Computed values

CdO$_{2}$Pd (Pmna, orthorhombic), (110)-oriented surface, d$_{slab}$ = 3.5 Å by LDA -> ionisation energy 5.88 eV
Ni3Al4 (C2/m), (001) surface, 4.6 Å film by PBE -> density of states N(E) averaged over approximately E$_{F}$ ± 0.2 eV 0.643 states/eV per atom
NiPdSi$_{2}$ (P2$_{1}$/m, monoclinic), (010)-oriented surface, d$_{slab}$ = 5.1 Å by PBE (remark: doubtful: it includes the strain energy of another functional's geometry) -> E$_{surf}$ 1.56 J m⁻²
Ag$_{5}$Li$_{2}$ (C2/m, monoclinic) by PBE -> density of states N(E) averaged over approximately E$_{F}$ ± 0.2 eV 0.292 states/eV per atom
Al$_{2}$As$_{3}$Ga$_{4}$Sb$_{3}$ (Cm, monoclinic), (010)-oriented surface, d$_{slab}$ = 12.5 Å by PBEsol -> computed E$_{gap}$ 0.57 eV
Br$_{2}$Cl$_{3}$Cs$_{3}$IRb$_{3}$ (Cmm2, orthorhombic), (100)-oriented surface, d$_{slab}$ = 8.7 Å by HSE06 -> computed direct band gap 4.668 eV
MoNW (P2/m, monoclinic), (110)-oriented surface, d$_{slab}$ = 4.9 Å by PBEsol (remark: doubtful: it includes the strain energy of another functional's geometry) -> E$_{surf}$ 2.05 J m⁻²
CuS$_{4}$Zn (P2$_{1}$/c, monoclinic) by PET-OMat-S (machine-learned potential) -> volume per atom 17.2 Å^3/atom